Computed values

Sr2La2O5 in R-3m; r2SCAN meta-GGA; energy of formation -3.34 eV/atom
Ti2SiN4 in No. 14; r2SCAN+rVV10; energy of formation -1.56 eV/atom